With r²SCAN+rVV10, we obtain for the etch step *HfBr + HBr(g) → *HfBr-Br + H (on 1 O), where Br is shared with Hf (HBr splitting its H-Br bond; once the site has reacted with 1 HBr) on clean (001) facet of m-HfO2 (lateral cell area of 1.06 nm²) (remark: the surface is metastable, as it has a lower form) a new Hf–Br bond length in the product of 2.93 Å.